First-principles data

r2SCAN meta-GGA gives ordered W0.75Mo0.25O3 in I4mm, #107 (+1.6% uniaxial strain along [001]) a computed E_g (direct) of 0.680 eV.
r2SCAN+D3(BJ) predicts that WSeTe in P-6m2, #187 has a hole effective mass (harmonic mean over directions) of 0.626 m_e.
PBE+SOC gives a sheet of SnSb2Te4 (+1% biaxial strain in its plane) an EA of 4.5 eV.
DFT (PBEsol) predicts that In3GaP3Sb in Pmm2, #25 (remark: doubtful) has a θ_D from the mean sound velocity of 277.8 K.
DFT (PBEsol) gives ZnIn5 in R32, #155 (+1% biaxial strain in the (0001) plane) (remark: doubtful) an elastic strain energy of 0.936 meV per atom.
DFT (PBEsol) predicts that RbPbI2Br in P4/mmm (at 3 GPa) (remark: without LO-TO splitting) has a highest-frequency Γ mode without LO–TO splitting of 160 1/cm.
DFT (PBEsol) gives LaYAl2O6 in R32, #155 (-3% biaxial strain in the (10-10) plane, other dimensions held) (remark: doubtful: the cells may differ in a second way, such as a distortion that only some of them made, so their differences needn't come from the stated change) a hole effective mass (harmonic mean over directions) of 0.959 m_e and an elastic strain energy of 30.47 meV per atom.
DFT (PBE) predicts that Pb2ZrHfO6 in Pmm2, #25 (remark: doubtful) has a hole effective mass (harmonic mean over directions) of 0.557 m_e.